FeCrBr6 (R3) by r²SCAN+rVV10 -> conduction band edge spin splitting 0.00 eV
rhombohedral Li2AlCrO4 (R-3m) by r²SCAN+U -> theoretical band gap 3.64 eV